DFT results

r²SCAN+rVV10 run on wurtzite AlN with Zn on 16.7% of the cation sites and Zr on 16.7% of the cation sites, (0001) film at 0% biaxial strain, one quasi-random Al32Zn8Zr8N48 cell (remark: not checked against measurements) finished: longitudinal sound speed along c at open circuit = 8.42 km/s
LAK on r²SCAN geometries run on In-Ga-Zn oxide (amorphous, 2:2:1 metal atomic ratio), O atom (bonded to 2 In and 1 Ga at 1.89 to 2.09 Å), pristine, quenched model 6 (remark: such values missed their lab check; a learned potential made the glass) finished: quadrupole coupling C_Q of ¹⁷O = 4.41 MHz
r²SCAN+rVV10 run on Si28B6P4O75 model of BPSG with three B and two P for every 14 Si, one Xe atom, lowest-energy site in one cell, centered 2.95 Å from the nearest atom of the pristine glass, shortest contact Xe–O 3.18 Å (remark: not checked against measurements; the glass is a bond-switching model) finished: solution energy (from the free gas, negative if bound) = -0.16 eV, zero-point correction to the solution energy = 0.01 eV
hybrid DFT (HSE06) run on monoclinic hafnium oxide (space group P21/c), missing Hf atom (v_Hf), spin magnetic moments of 1 and 0 μB in charge states -3 and -4, respectively (remark: one charge is never the lowest (negative U); such values missed their lab check) finished: emission width at 0 K (electron capture at charge -3) = 0.60 eV
r²SCAN+rVV10 run on α-cristobalite SiO2(101) surface with a single-silanol density of 4.9 nm⁻², reaction O-HfCl3* + H2 → O-HfHCl2* + HCl (co-reactant's ligand exchange; following O-H* + HfCl4 → O-HfCl3* + HCl; the grafted Hf is bonded to one O and one OH of the surface), 1.63 nm² surface cell finished: length of the new Hf-H bond in the product = 1.84 Å
DFT (r2SCAN) run on single interstitial Li atom in a-In2O3, q = +1, mean over supercells (remark: a learned potential made the glass) finished: Bader charge of Li (at the transition state of migration) = 0.86 e, net spin moment (at the transition state of migration) = 0 μB, distance from Li to its nearest atom (at the transition state of migration) = 1.73 Å, strain energy of the glass (at the transition state of migration) = 1.15 eV
HSE06 (relaxed in HSE06) run on F occupying the oxygen site in amorphous 1:4:1 In-Ga-Zn oxide, O site, d(O–Ga) = 1.81, 1.91 Å and d(O–In) = 2.12 Å in the pristine structure, E_F = E_CBM, chemical potentials from ½F2 and ½O2 (remark: a learned potential made the glass; not checked against measurements; one site in one model) finished: formation energy (charge +1) = -0.85 eV, formation energy (charge -1) = 0.73 eV
transition-state theory on HSE06-D3(BJ)//r²SCAN+rVV10 run on amorphous Al2O3 with 7.2 OH per nm², reaction O-H* + IMe → O* and (IMe·H)* (IMe = 1,3-dimethylimidazol-2-ylidene), 1.11 nm² cell, gas at 10 Pa (remark: r2SCAN+rVV10 missed its lab check on sticking probabilities; no saddle was found; one patch of a glass that a learned potential made; the slab has a lower form) finished: log10 of the forward rate per site in s⁻¹, ignoring the reverse reaction (250 °C) = 4.4
DFT (LDA) run on antipolar orthorhombic (Pbca) ZrO2 with La on 6.25% of the cation sites and compensating vacancies on 1.56% of the O sites, with the dopants filling adjacent cation planes in turn, normal to the polar phase's b axis, σ = 0, Zr30La2O63 supercell (remark: not checked against measurements) finished: energy relative to the polar Pca21 phase = -11.0 meV per formula unit
scalar-relativistic MP2 run on an isolated pair of neutral Ca and Fe atoms, lowest electronic state found, classical scattering by the repulsive part of the potential, by centre-of-mass energy (remark: not checked against measurements; less sure, as one determinant describes the pair poorly; far from CCSD(T), as second order isn't enough) finished: momentum-transfer cross section (at 100 eV) = 2.88 Å², momentum-transfer cross section (at 300 eV) = 1.79 Å², momentum-transfer cross section (at 1000 eV) = 0.978 Å², momentum-transfer cross section (at 3000 eV) = 0.474 Å²
DFT (LDA) run on rutile TiO2, (101) film strained 50% of the way to the lattice of MoO2, space group P1, the ideal rutile cell's axes, single domain at 0 K and fixed strain (remark: the same calculation in r2SCAN+rVV10 missed its lab check; its symmetry isn't settled; undoped rutile TiO2 comes out much too soft) finished: mean static permittivity = 384, static permittivity normal to the film = 354, static permittivity along a = 234, static permittivity along b = 284, static permittivity along c = 630
rev-vdW-DF2 run on adsorbed H atom on Ir(211) finished: net Bader charge on the adsorbate = -0.16 e, work function change on adsorption (one adsorbate per 1.09 nm²) = 0.05 eV, highest harmonic wavenumber of the adsorbate = 1363 cm-1
r²SCAN+rVV10 run on a stack of α-In2Se3-type In2S3 (fourfold side down), α-In2Se3-type In2S3 (fourfold side up) and α-In2Se3-type In2S3 (fourfold side down) (bottom to top) in AbBcA BcAaB AbBcA stacking, sites lettered from the bottom, anions in capitals (remark: not checked against measurements) finished: lattice constant (fixed at the lone layer's) = 3.868 Å, magnitude of the electrostatic potential step across a lone α-In2Se3-type In2S3 layer on this lattice = 1.64 V, interlayer binding energy (per interface) = 15.86 meV/Å², electrostatic potential step (vacuum above minus below) = -1640.6 mV, out-of-plane 2D polarization (positive upward) = -14.526 pC/m
rev-vdW-DF2 run on SiCl2F2(ads) on NbSi2(10-12) with Si termination finished: longest F-Si bond length within the adsorbate = 1.59 Å, Si-Cl bond length within the adsorbate = 2.02 Å
B3LYP-D4/C-PCM run on first intermediate in the aqueous cleavage of the Si-O bond of Si(NHSiH3)(OSiH3)(OH)-OSiH3 (a cluster model of silicon oxynitride) by water, 3 further explicit waters, in pure water, associative path; at this point: adduct finished: Si-O distance (bond to the leaving group) = 1.661 Å
HSE06+rVV10 on r²SCAN+rVV10 geometries run on one Nb atom on free-standing monolayer 1T-HfSe2 with one Se vacancy in the upper face (remark: the same calculation in r2SCAN+rVV10 missed its lab check; may not be converged) finished: energy relative to the free atom (at the transition state for passing through) = -2.38 eV
HISS run on a Si dangling bond (backed by two Si and one O) near the interface of HfO2/SiO2 on Si(001), 0.6 Å into the Si from interface 1, the upper (001) face of Si against SiO2, total charge 0, reaction: Si-H + HF → Si-F + H2 (remark: one path at one site in one model; not checked against measurements) finished: energy of the initial state relative to the neutral passivated site alone and HF in the gas = 0.63 eV, energy of the transition state relative to the neutral passivated site alone and HF in the gas = 1.48 eV, energy of the final state relative to the neutral passivated site alone and HF in the gas = -1.31 eV, reaction energy from separated reactants to separated products = -1.07 eV
optB88-vdW//r²SCAN+rVV10 run on clean (110) facet of Mo, reaction MoO2Cl2 → MoO2Cl* + Cl* at a full inhibitor layer of diethyl sulfide (bound by Et2S → C2H5S* + C2H5*; 2.6 per nm²), 1.54 nm² supercell (remark: not checked against measurements; the inhibitors move aside, over an unknown barrier) finished: reaction energy (from the separated reactants to the adsorbed products) = -2.84 eV
HSE06 on r²SCAN geometries run on a-InGaZnO4, In atom (bonded to 5 O; 2.57 Å from the defect) at interstitial H (charge -1; as H on metal; nearest metals In at 1.7 Å, Ga at 2.4 Å, In at 2.6 Å, In at 3.1 Å and In at 3.2 Å) (remark: such values missed their lab check, which had only other elements; a learned potential made the glass; usually not the lowest form at this charge) finished: quadrupole coupling C_Q of ¹¹⁵In = -222 MHz
ωB97M-V//ωB97X-D3(BJ) run on gas-phase dissociation Al(CH2tBu)Cl2⁺ → Al(CH2tBu)Cl⁺ + Cl (remark: not checked against measurements) finished: dissociation energy at 0 K = 2.25 eV
DFT (r2SCAN) run on Si (Fd-3m) with Te on 1.85% of the Si sites (9.2×10²⁰ cm⁻³), periodic array of neutral dopants, at the undoped r2SCAN lattice (remark: not checked against measurements) finished: computed change in the band gap from the dopants' lattice strain alone = 0.016 eV
ωB97M-V/SMD//B3LYP-D4 run on the second transition state in the aqueous cleavage of the Ga-O bond of GaF2(H2O)-OGa(OH)2(H2O) (a cluster model of Ga2O3) by HF, 3 further explicit waters, etchant at 1 mol/L, a path on which the metal first binds the new group; at this point: Ga-O breaks finished: Ga-O Wiberg bond order (bond to the leaving group) = 0.06, intrinsic atomic orbital charge on the central Ga = 1.44 e, intrinsic atomic orbital charge on the leaving O = -0.85 e
TASK on r²SCAN+rVV10 geometries run on thin-film AlN(0001) capacitor (wurtzite phase, SrO-terminated SrRuO3(001) electrodes, short-circuited), 8 cation layers thick, cubic perovskite SrRuO3 strained to match the film, single domain with abrupt interfaces (remark: not checked against measurements; an electrode reconstructed; carriers spilled into the film in r2SCAN+rVV10, so barriers and fields reflect a pinned band edge, not the interface) finished: out-of-plane electric field in the film (negative if it opposes the polarization) = -32.1 MV/cm
DFT (r2SCAN) run on N occupying the oxygen site in amorphous 1:3:2 In-Ga-Zn oxide, at the oxygen site bound to gallium at 1.82 and 1.83 Å and to zinc at 1.99 Å before defect formation (remark: a learned potential made the glass; not checked against measurements, and a related check on crystals missed; the RPA puts such levels lower in energy; one site in one model) finished: transition level below conduction band (+1/-1) = 1.01 eV